compound	case	theory	remark	segregation energy from the film's middle (negative if favorable) [eV per Sc]
vacuum-separated Hf<sub>0.5</sub>Zr<sub>0.5</sub>O<sub>2</sub> (-111) slab containing 6 cation layers and constructed from the monoclinic structure (space group P21/c)	alternating Hf/Zr cation planes, unpassivated, 2 Sc_Hf + 1 V_O per 44 Å² surface cell, dopants in the subsurface (second) cation layer	r2SCAN+rVV10	this method missed its lab check; includes a move of the O vacancy to the surface	-0.368